Simulation summary

At the HSE06 level, BS (boron monosulfide) (P63mc) shows an electronic DOS in a window of about ±0.2 eV centered on the Fermi energy of 0.256 states/eV per atom.
At the PBEsol level, SrRuCuZn (R3m) shows an electronic DOS in a window of about ±0.2 eV centered on the Fermi energy of 0.536 states/eV per atom, a shear modulus (VRH average) of 30.25 GPa, a Hill Young's modulus EH of 79.15 GPa, an elastic constant C11 of 176.6 GPa, an elastic constant C12 of 74.49 GPa and an elastic constant C13 of 15.03 GPa.